Calculated properties

Bi2OS2 (C2/m) was studied in r²SCAN+rVV10, where its incompressibility equals 32 GPa.